Simulation summary

Task: estimate the LDA on r²SCAN+rVV10 geometries result for a Pca2_1 ZrO2 (100) slab in vacuum (6 cation layers) (Sr-doped in the outermost cation plane, 1 Zr replaced and 1 O removed per 1×2 cell of 51 Å², no adsorbates, polar axis c) (remark: the same calculation in r2SCAN+rVV10 missed its lab check; the doped film is only metastable with the dopants in the middle).
Answer: segregation energy from the film's middle (negative if favorable) -2.014 eV per Sr

Q: What does PBEsol on r²SCAN+rVV10 geometries give for a Pca2_1 Hf0.5Zr0.5O2 (001) slab in vacuum (6 cation layers) (polar axis c, Hf and Zr in alternate planes, 1×2 cell, with 2 × (OH⁻ added on the positive face and H⁺ added on the negative face), doped with 1 Sr for Hf and 1 O vacancy per 53 Å² cell, dopants in the outermost cation layer at the polarization's negative face) (remark: the same calculation in r2SCAN+rVV10 missed its lab check; the doped film is only metastable with the dopants in the middle)?
A: The segregation energy from the film's middle (negative if favorable) is -1.429 eV per Sr.